r2SCAN+rVV10 run on amorphous SiO2 with 2.1 OSiMe3 and 2.1 OH per nm², surface O atom (bonded to H and Si; accepting an H bond from O, donating an H bond to O; 3.8 Å below the surface's top heavy atom) (remark: one small patch, and a learned potential made the glass; the surface is metastable, as it has a lower form) finished: length of the O–H bond = 0.97 angstrom, length of the O–Si bond = 1.62 angstrom, length of the hydrogen bond donated to oxygen, measured between H and the acceptor = 2.24 angstrom, H···acceptor distance of the hydrogen bond accepted from O = 2.28 angstrom
r2SCAN+rVV10 run on hydroxylated monoclinic HfO2(001) surface (7.6 bridging OH/nm²), surface O atom (bonded to H and 2 Hf, and to Hf of the adsorbate; level with the adsorbate-free surface's top heavy atom) beside the adsorbed product of the step O-H* + Hf(NEtMe)4 → O-Hf(NEtMe)3* + HNEtMe, θ = 0.95 nm⁻² (remark: the product may have lower forms) finished: length of the O–H bond = 0.96 angstrom, distance from O to its nearest bonded Hf neighbour = 2.18 angstrom, longest O–Hf bond length = 2.32 angstrom, distance from surface O to the bonded Hf atom of the adsorbate = 2.20 angstrom
r2SCAN+rVV10 run on amorphous InGaZnO4 with a surface OH density of 6.9 nm⁻², surface O atom (bonded to H and Ga, and to Si of the adsorbate; donating an H bond to O; 0.3 Å above the adsorbate-free surface's top heavy atom) beside intact adsorbed SiMe3Cl, θ = 0.86 nm⁻² (remark: one small patch, and a learned potential made the glass; the surface is metastable, as it has a lower form; partly dissociated, with a bond stretched by over 18%; at best metastable, as a reacted form is lower) finished: length of the O–H bond = 1.00 angstrom, length of the O–Ga bond = 1.86 angstrom, distance from surface O to the bonded Si atom of the adsorbate = 1.86 angstrom, length of the hydrogen bond donated to oxygen, measured between H and the acceptor = 1.65 angstrom
r2SCAN+rVV10 run on hydroxylated α-Al2O3(0001), with 15.3 bridging OH per nm², surface O atom (bonded to H and 2 Al, and to Al of the adsorbate; donating 2 H bonds to O; 0.1 Å above the adsorbate-free surface's top heavy atom) beside intact adsorbed AlHMe2, coverage 0.73 per nm² finished: length of the O–H bond = 0.99 angstrom, distance from O to its nearest bonded Al neighbour = 1.90 angstrom, longest O–Al bond length = 2.16 angstrom, distance from surface O to the bonded Al atom of the adsorbate = 1.90 angstrom, min. donated HB length (H···O) = 2.02 angstrom